Calculated properties

| compound | symmetry | functional | result |
|---|---|---|---|
| As1 Se5 Zr4 | C2/m | DFT-r2SCAN | ΔE_f -1.50 eV per atom |
| Y5Zr | Cm | DFT-r2SCAN | incompressibility 46 GPa |
| Na1 Np1 O4 | Cmmm | DFT-r2SCAN | energy offset between the first and second valence bands 0.34 eV |
| CaAl2S4 (calcium thioaluminate) | Cccm | DFT-r2SCAN | mean Bader atomic volume of calcium 14.5 Å³; mean Bader atomic volume of aluminum 5.0 Å³; mean Bader atomic volume of sulfur 32.0 Å³ |